Simulation summary

tetragonal Ca4Ir2InGaN2 (space group I4/mmm)
functional: MACE-MPA-0 (machine-learned potential)
remark: doubtful: the cell and its end members may not have kept one structure
energy of mixing from Ca2IrInN and Ca2IrGaN in the P4/mmm structure: 4.042 meV/atom